First-principles data

mBJ+SOC run on tetragonal K2Na2PoTe [P4mm], superlattice with 1/1 periodicity finished: electron effective mass = 0.29 m_0
GGA-PBEsol run on cubic Sr2GaNbO6 [Fm-3m] (remark: doubtful) finished: electron effective mass = 1.18 m_0
revTPSS run on KNaYb2Se4 [P-3m1], 2 + 2 superlattice finished: electron effective mass = 0.51 m_0
HISS run on monoclinic Ag2ScAlO4 [P2/m], superlattice with 1/1 periodicity finished: electron effective mass = 0.62 m_0
r²SCAN run on ScAlO3 [Pm-3m] finished: electron effective mass = 0.64 m_0
HSE run on trigonal SnPbMg2Se2Te2 [P3m1], superlattice with 1/1 periodicity finished: electron effective mass = 0.34 m_0
r²SCAN run on monoclinic CrWMn2O8 [C2/m], superlattice with 2/2 periodicity finished: electron effective mass = 1.18 m_0
rev-vdW-DF2 run on triclinic InHS [P-1] finished: electron effective mass = 0.30 m_0
MS2 run on orthorhombic Cd2MgSe2Te [Imm2] finished: electron effective mass = 0.14 m_0
SG4 run on orthorhombic MgGeSbAs [I2_12_12_1], superlattice with 1/1 periodicity (remark: doubtful: the gap is so narrow that the bands may be inverted) finished: electron effective mass = 0.04 m_0
LDA run on NbSeSH [R3m], 1 + 1 superlattice finished: electron effective mass = 0.61 m_0
r²SCAN run on triclinic Ba3SrCa4Sn2Si2 [P1], superlattice with 2/2 periodicity finished: electron effective mass = 0.28 m_0